Calculated properties

Task: estimate the r²SCAN+D3(BJ) result for Al<sub>6</sub>P<sub>2</sub>AsSb<sub>3</sub> in P3m1.
Answer: min. optical phonon freq. at Γ (imag. as negative) 37.78 cm-1